Computed values

- zincite (ZnO), Ag-Sn pair (Ag_{Zn}–Sn_{Zn}), charge-state-specific ground-state geometry: r2SCAN (remark: not checked against measurements) lowest principal value of the force dipole tensor at defect charge q = +2, Fermi level at the top of the valence band (positive when it dilates the crystal) 14.2 eV, elastic dipole tensor, middle principal component, q = +2, EF at VBM, positive if the defect expands the lattice 18.6 eV, elastic dipole tensor, max. principal value (q = +2, EF at VBM, > 0 for expansion) 23.1 eV
- fifth transition state in the aqueous cleavage of the Si-Si bond of SiH(NH2)2-SiH3 (a cluster model of silicon-rich nitride) by water, 3 further explicit waters, in pure water, associative path; at this point: H transfer: ωB97M-V/SMD//B3LYP-D4 IAO-derived charge of the silicon center 1.57 e, IAO atomic charge on the departing Si atom -0.03 e
- GaInAs2, primary knock-on indium atom, CuAu-ordered zinc blende, PKA bonded to 4 As, 144-atom supercell, 0 K, recoil along [-0.52 -0.3 1], 24° from the nearest bond direction, impact parameter 1.1 Å to the As atom 2.4 Å ahead, single trajectory at E_PKA = 17.2 eV: PBEsol on r2SCAN geometries (remark: not checked against measurements) stored energy E_stored of the displacement damage after structural relaxation 4.42 eV
- reaction Cu(dmap)2* → Cu(CH3N(CH3)CH2CH(CH2)O)(dmap)* + H* on Al-terminated θ-CuAl2(001) precovered with 1.6 dmap per nm², 1.83 nm² cell, dmap: 1-dimethylamino-2-propoxide: r2SCAN+rVV10//rev-vdW-DF2 (remark: the same calculation in rev-vdW-DF2 missed its lab check on clean surfaces' barriers; the surface itself rearranges; the layer rearranges into a higher form than its reference, and a lower one may exist) transition-state energy referenced to the vapor-phase reactant -1.30 eV
- α-cristobalite SiO2(101) with 4.9 single silanols per nm², band of the Si-O stretch of O bonded to Ir and Si (one mode per cell) at the reacting site after the step O-H* + Ir(MeCp)(chd) → O-Ir(chd)* + MeCpH (chd = 1,3-cyclohexadiene), 1.6 nm² cell: PBEsol (remark: the product may have lower forms) mean length of the bonds involved in the stretch 1.632 angstrom
- Sn impurity at the hcp Ru (11-23)[1-100] symmetric tilt GB, 1.21 solute atoms/nm²: PBEsol (remark: the same calculation in r2SCAN missed its lab check) segregation energy at the most favorable segregation site, referenced to the lowest-energy bulk Ru site (negative means segregation is favorable) -1.39 eV
- Ni occupying an interfacial Si site in the coincidence-matched Si-terminated CoSi2(111)/β-Si3N4(0001) heterostructure, solute coverage 1 atom per 0.49 nm², 4:1 coincidence cell, 0° rotation, Si3N4 strained -1.2% and -1.2%: r2SCAN (remark: this method missed its lab check; an idealized interface, with no sites tried inside the Si3N4; depends on the coverage, as the cell is narrow; the fracture surfaces are metastable) Rice-Wang change in work of separation per solute atom, solute on the CoSi2 fracture surface (negative if embrittling) -0.51 eV, solute effect on work of separation, ΔW_sep per unit area, solute on the CoSi2 cleavage surface -0.17 J m-2
- pristine (-111) facet of m-HfO2, N atom (bonded to N and C, and to Hf of the surface) of intact adsorbed benzotriazole, 0.76 nm⁻² coverage: r2SCAN on r2SCAN+rVV10 geometries (remark: at best metastable, as a reacted form is lower) Bader effective charge of nitrogen in the ground state -0.70 e
- bare, unpassivated (001) surface of the C54 polymorph of TiSi2, C atom (bonded to 3 H and B) of intact adsorbed BMe3, 0.64 nm⁻² coverage: r2SCAN+rVV10 (remark: the thin slab distorts; the surface is metastable, as it has a lower form; a bond of the surface opens) smallest bond length d(C–H) 1.10 angstrom, maximum C–H bond length 1.11 angstrom, d(C–B) 1.64 angstrom, height above the topmost non-hydrogen atom of the adsorbate-free surface 2.4 angstrom
- SnF4(001), reaction SnH4* → Sn vacancy + SnH4(g) at a top Sn atom (originally bonded to 6 F), 1.65 nm² cell: HSE06-D3(BJ)//r2SCAN+rVV10 (remark: not checked against measurements; a state may be metastable) desorption energy (E_des) of the etch product 2.67 eV
- B1 MgO, substitutional Hg on the Mg site (Hg_{Mg}), charge +2, spin 1, about Oh symmetry, nucleus: Mg with 6 O at 2.05 to 2.16 Å, 3.05 Å from the atom with the most spin, mean of 12 alike: HSE06 ∫(ρ↑ − ρ↓) dV over the atom's Voronoi cell -0.004 electrons, p-projected spin magnetization within the atom's PAW sphere -0.001 electrons
- 4H-SiC in P63mc, vacancy of C next to interstitial H, on the hexagonal site of C, net spin 1 μB at charge +2 and 0 μB at charge +1, in a metastable form at charge +1: HISS (remark: one charge is never the lowest (negative U)) mass-weighted structural difference ΔQ = (Σ mi ΔR_i²)^½ between charge states +2 and +1 1.86 amu^½ Å, ΔR_max between charge states +2 and +1 0.18 angstrom
- amorphous In-Ga-Zn oxide (In:Ga:Zn = 1:4:1), Ga atom (bonded to 4 O at 1.82 to 1.88 Å) (the 3rd highest in coupling of 3 such), defect-free, quenched sample 6: r2SCAN (remark: such values missed their lab check; a learned potential made the glass) ⁷¹Ga quadrupole coupling constant (C_Q) -12.6 MHz, EFG asymmetry parameter η 0.47
- AlSb (F-43m) with Ge on 3.12% of the Sb sites (5.4×10²⁰ cm⁻³), periodic array of neutral dopants, at the undoped r2SCAN+rVV10 lattice, no spin-orbit coupling: r2SCAN (remark: the same calculation in HSE06 missed its lab check) calculated band gap change of the undoped host at the same hole concentration in a jellium background 0.017 eV, conductivity effective mass of the undoped host with an equal hole concentration in jellium 0.419 m_e, unscreened ħω_p (undoped host, same hole concentration in jellium) 1.33 eV
- amorphous In-Ga-Zn-O (In:Ga:Zn = 1:1:4), O atom (bonded to 1 Ga and 2 Zn at 1.86 to 1.95 Å), undefected host, quenched structure no. 5: r2SCAN (remark: such values missed their lab check; a learned potential made the glass) ¹⁷O quadrupolar coupling constant C_Q 5.71 MHz, EFG asymmetry parameter η 0.86
- tetragonal GeO2, substitutional Ga on the Ge site (Ga_{Ge}), spin state with total moment 1 μB for defect charge 0 and 0 μB for defect charge -1: DD-r2SCAN (remark: from an extrapolated curve; such values missed their lab check) relaxation energy in charge state 0, from the equilibrium geometry of charge state -1 1.34 eV, Huang–Rhys factor S for relaxation in charge state 0 from the geometry of charge state -1 30
- O vacancy near the interface of nitrided SiO2 on 4H-SiC(11-20), 2.0 Å from interface 1 in a-SiO2, coordinated by 2 Si: HISS (remark: one site in one model; shallow levels aren't counted) lowest-formation-energy charge state with the Fermi level at the valence band edge of 4H-SiC 2 e, most stable charge state when EF lies at the CBM of 4H-SiC 0.00 e
- the reaction SiIOCH(CH3)2* → CH3CH(CH3)O* + SiI* on Si/Ti-terminated Ti5Si3(0001): optB88-vdW//rev-vdW-DF2 (remark: not checked against measurements; the program warned about an electronic state) ΔrE for separately adsorbed species -0.67 eV
- bare rutile TiO2(110), ordered monolayer of the thiol C10H5F17S (R-SH → RS* + H*, R = 1H,1H,2H,2H-perfluorodecyl, H* on a surface anion), 2-molecule cell, 3.49 molecules/nm²: BEEF-vdW on rev-vdW-DF2 geometries (remark: this kind of calculation missed its lab check; sensitive to the slab's thickness; such changes were mostly too negative; protons moved, so the layer isn't quite the equation's product) surface-dipole contribution to the work function change on coating (vacuum-level step, no band bending) 0.27 eV
- inward hopping of N atoms at the RuAl(110) surface with Al/Ru termination, from the most stable adsorbed state of N to its most stable absorbed state at depth ≤ 2.15 Å, at 1.3 atoms/nm²: rev-vdW-DF2 + harmonic transition-state theory (remark: not checked against measurements) log10 of the rate coefficient in 1/s at 200 °C -2.5, log10 of the rate coefficient in 1/s at 300 °C 0.2, log10 of the rate coefficient in 1/s at 400 °C 2.1
- Al3Ti in I4/mmm, vacancy-mediated migration of vanadium, initial configuration V on Al site plus V(Al), ground-state pair has V shifted to the Ti site: RPBE on r2SCAN geometries (remark: not checked against measurements; a lower, disordered structure isn't counted; the host rearranges differently round the pair and the lone vacancy) solute–vacancy binding enthalpy at 0 K (positive when the pair is bound) 0.24 eV
- amorphous indium-gallium oxide (1:1 In:Ga), O atom (bonded to 3 In and 1 Ga; to 2 In and 1 Ga without the defect; 2.46 Å from the defect) at an O vacancy holding one H (charge -1; as H on metal; the missing O was bonded to 3 In and 1 Ga; nearest metals Ga at 1.7 Å, In at 2.0 Å, In at 2.4 Å, In at 2.7 Å and In at 2.9 Å): LAK on r2SCAN geometries (remark: such values missed their lab check; a learned potential made the glass; the structure isn't a minimum in HSE06; it may ionize in a larger cell; metals trap two of the electrons, and in HSE06 such forms are almost never as stable as charge +1) ¹⁷O quadrupolar coupling constant C_Q 2.69 MHz
- reaction AlH3(N(CH3)3)* → AlH2(N(CH3)3)* + H* on Al/Rh-terminated RhAl(110) precovered with 15.8 Rh per nm², 1.01 nm² surface supercell: harmonic transition-state theory on rev-vdW-DF2 (remark: this method missed its lab check on clean surfaces' barriers; an adsorbed state may be short-lived; it may split as it lands; may be too fast, as any rise to the separated fragments isn't counted) log10(kf/s⁻¹) at 200 °C 13.0, log10(kf/s⁻¹) at 300 °C 13.0, log10(kf/s⁻¹) at 400 °C 13.0
- AlSc in Pm-3m, free-standing wire, 0.77 nm across and running along [111],, wire stoichiometry Al7Sc7, 14 atoms in the 1D unit cell: r2SCAN (remark: not checked against measurements; partly reconstructed from the ideal cut; magnetic here, unlike the bulk, perhaps spuriously) formation energy per atom relative to the parent bulk crystal at 0 K 0.945 eV per atom, excess energy normalized by the nominal surface area at 0 K 1.51 J m-2
- Br/Cu(110) at a coverage of 1.4 atoms/nm², recoil ejection of Br from the surface, momentum imparted along the outward normal to the topmost atom, Br, held to the surface by 2 Br-Cu bonds, 0.72 nm² surface cell at 0 K: r2SCAN molecular dynamics (remark: this method missed its lab check on differences between elements' cohesive energies; the fragment may still share charge with the slab where its flight was stopped) recoil energy at the ejection threshold 3.72 eV, recoil threshold energy normalised by the frozen-atom removal energy 1.08
- a free-standing (100) film of 3 cation layers cut from polar orthorhombic (Pca21) Hf0.5Zr0.5O2, polar axis c, Hf and Zr in alternate planes, bare: LDA on r2SCAN+rVV10 geometries (remark: not checked against measurements) total energy of the corresponding bulk phase relative to the bulk m-phase (P21/c) 43.3 meV per cation
- amorphous In-Ga-Zn-O (In:Ga:Zn = 3:2:1), O atom (bonded to 2 In and 1 Zn; to 2 In and 2 Zn without the defect; 1.91 Å from the defect) at an O vacancy (charge +2; the missing O was bonded to 2 In and 1 Ga; nearest metals Ga at 2.3 Å, In at 2.5 Å, In at 2.6 Å, Zn at 2.9 Å and In at 3.1 Å): LAK on r2SCAN geometries (remark: such values missed their lab check; a learned potential made the glass; the sign means little, as η is near 1) ¹⁷O quadrupolar coupling constant C_Q -4.57 MHz
- reaction Hf(N(CH3)2)4(NH3)* → Hf(N(CH3)2)3(NH3)* + N(CH3)2* on Hf/N-terminated HfN(100): harmonic transition-state theory on optB88-vdW//rev-vdW-DF2 (remark: the same calculation in rev-vdW-DF2 missed its lab check on barriers) log10(kf/s⁻¹) at 200 °C 6.3, log10(kf/s⁻¹) at 300 °C 7.5, log10(kf/s⁻¹) at 400 °C 8.4, log10 of the reverse rate constant in s⁻¹ at 300 °C, per site at unit coverages 0.2
- Rh in Fm-3m, (111) cleavage through a layer of substitutional Bi on Rh sites, Bi areal density 4.0 nm⁻², i.e. 1 per 4 in-plane primitive cells, uncharged cell, interlayer spacing 2.19 Å at the cut: RPBE on rescaled r2SCAN geometries (remark: not checked against measurements) change in unrelaxed cleavage energy per Bi atom with respect to the pristine crystal -1.62 eV, maximum traction under rigid separation (estimated at the r2SCAN peak-traction opening) 21.8 GPa, relative change in cohesive strength vs. the pure crystal (estimated at the r2SCAN peak-stress separation) -26.8 %
- ScAl3 in Pm-3m, vacancy-mediated migration of K, Al-site species + V_Al pair, chemical-potential range cut off by elemental precipitation or spontaneous vacancies, stability against other compounds not imposed: PBEsol on r2SCAN geometries (remark: the same calculation in r2SCAN missed its lab check; diffusion in real samples may be far faster) diffusion activation energy at the equilibrium vacancy concentration under Al-rich conditions 2.37 eV, diffusion activation energy at the equilibrium vacancy concentration under Sc-rich conditions 1.74 eV
- molybdenite (MoS2) in P6_3/mmc, N-Ti pair (N_{S}–Ti_{Mo}), 2H polytype, at the measured lattice, charge -1, Cs symmetry, local vibrational mode: the 3rd highest of 5: r2SCAN isotopic shift in harmonic frequency on replacing the defect's ¹⁴N with ¹⁵N -15.9 cm⁻¹
- Ruddlesden-Popper Sr4Zr3O10, (001) film at +2% biaxial strain, space group P21/c, the ideal Ruddlesden-Popper cell's axes a ≤ b: PBEsol (remark: the same calculation in PBEsol on the r2SCAN+rVV10 structure missed its lab check; the Ruddlesden-Popper cell can't hold tilts that may lower it) ε∞,aa 4.45, ε∞ along b 4.45, optical permittivity ε∞ along c 4.40